Calculated properties

Crystal & Symmetry & System & Method & Remark & Highest optical phonon frequency at Γ [1/cm] \\
\hline
AlRbPH & No. 186 & -3% (0001) biaxial strain & r2SCAN & without LO-TO splitting & 1716 \\